Calculated properties

Calculations on tetragonal Cs2CdCl2Br2 (space group I4/mmm, tetragonal) with r²SCAN+D3(BJ) yield a total (electronic + ionic) dielectric constant of 6.7.
With PBEsol, we obtain for orthorhombic BaSr3SbBr5 (space group Imm2, orthorhombic) ((010) plane strained biaxially by -0.8%) (remark: doubtful) a total (electronic + ionic) dielectric constant of 9.1.
With r2SCAN, we obtain for rhombohedral KClF2 (space group R-3m, rhombohedral) a total (electronic + ionic) dielectric constant of 6.0.
Calculations on monoclinic LaBiO2Se (space group P21/m, monoclinic) (uniaxial [001] strain of -1.5%) with PBEsol yield a total (electronic + ionic) dielectric constant of 27.8.
With r2SCAN, we obtain for trigonal Cs2LiAlH6 (space group P-3m1, trigonal) a total (electronic + ionic) dielectric constant of 7.4.
Calculations on CsK2InCl6 (space group R3) (+2% biaxial strain in the (0001) plane, other dimensions held) with PBEsol yield a total (electronic + ionic) dielectric constant of 6.6.
With r2SCAN, we obtain for rhombohedral NaAgF6 (space group R-3, rhombohedral) (uniaxial [1-100] strain of +1%) a total (electronic + ionic) dielectric constant of 4.1.
With PBEsol, we obtain for rhombohedral MgCdZnS3 (space group R3m, rhombohedral) (uniaxial [11-20] strain of -2%) a total (electronic + ionic) dielectric constant of 8.5.
Calculations on rhombohedral strontium hexafluorotitanate (space group R-3m, rhombohedral) ((0001) plane strained biaxially by -2.25%) with SOGGA yield a total (electronic + ionic) dielectric constant of 19.1.
Calculations on tetragonal MgY2SiO6 (space group I4/m, tetragonal) (fixed MgLa2SiO6 cell) with r2SCAN yield a total (electronic + ionic) dielectric constant of 55.6.
Calculations on orthorhombic KNa2CdH5 (space group Immm, orthorhombic) with PBEsol yield a total (electronic + ionic) dielectric constant of 16.6.
With PBEsol, we obtain for K2SeS (space group P63mc) (remark: doubtful) a total (electronic + ionic) dielectric constant of 7.0.
With r2SCAN, we obtain for ZnS (space group P63mc) a total (electronic + ionic) dielectric constant of 8.5. In the lab, ZnS (sphalerite, F-43m) shows a static permittivity of 8.3 (at 10^12 Hz).
With r²SCAN+D3(BJ), we obtain for Na2PdH6 (space group Fm-3m) (+3% uniaxial strain along [001], other dimensions held) a total (electronic + ionic) dielectric constant of 6.9.
With PBEsol, we obtain for monoclinic Rb2CaCd2Te4 (space group C2/m, monoclinic) (fixed Cs2CaCd2Te4 cell) a total (electronic + ionic) dielectric constant of 12.7.
With PBEsol, we obtain for BaZnS2 (space group R-3m) a total (electronic + ionic) dielectric constant of 6.4.
With r2SCAN, we obtain for SrGa2O4 (space group P21) (on the lattice of SrAl2O4) a total (electronic + ionic) dielectric constant of 8.5. In the lab, unstrained SrGa2O4 (P21/c) shows a static permittivity of 9.2 (ceramic, microwave frequency, sintered at 1275 C).
Calculations on triclinic Mg4Cd2TeSe5 (space group P1, triclinic) with r2SCAN yield a total (electronic + ionic) dielectric constant of 7.8.
With PBEsol, we obtain for cubic Sr2CdH6 (space group Fm-3m, cubic) (remark: doubtful) a total (electronic + ionic) dielectric constant of 25.5.
With PBEsol, we obtain for tetragonal MgCd2STe2 (space group I-4m2, tetragonal) (remark: doubtful) a total (electronic + ionic) dielectric constant of 10.0.
Calculations on monoclinic Sr4ZnCdAs4 (space group Cm, monoclinic) (fixed Ca4ZnCdAs4 cell) with PBEsol (remark: doubtful) yield a total (electronic + ionic) dielectric constant of 15.7.
Calculations on triclinic In2AlGaB2P6 (space group P1, triclinic) with PBEsol (remark: doubtful) yield a total (electronic + ionic) dielectric constant of 13.2.
Calculations on cubic Rb2SCl6 (space group Fm-3m, cubic) with LDA yield a total (electronic + ionic) dielectric constant of 8.4.
With PBEsol, we obtain for monoclinic Mg2Nb2O7 (space group C2/m, monoclinic) a total (electronic + ionic) dielectric constant of 18.5.